Simulation summary

BaPtS (Pnma); DFT (PBE); computed least direct gap: 0.35 eV
C<sub>2</sub>Cl<sub>4</sub>N<sub>4</sub> (P-1); rev-vdW-DF2; computed least direct gap: 1.21 eV
PbCl2-type S<sub>2</sub>Th (Pnma); HSEsol; computed least direct gap: 1.54 eV; density: 7.53 g/cm³; energy above competing phases: -115 meV/atom; vs measured: density 7.3 g/cm³ (pycnometry)
MgCd2WO6 (I4/m); HSEsol; computed least direct gap: 3.35 eV; density: 7.85 g/cm³; energy above competing phases: 82 meV/atom
LiCaAs (P-62m); r²SCAN+rVV10; computed least direct gap: 1.65 eV
rubidium calcium hydride (Rb<sub>2</sub>CaH<sub>4</sub>) (I4/mmm); hybrid DFT (HSE06); computed least direct gap: 4.43 eV
Ca2LuTaO6 (P21/c); hybrid DFT (HSE06); computed least direct gap: 5.68 eV
Tl2YBiSe4 (C2/c); hybrid DFT (HSE06); computed least direct gap: 1.92 eV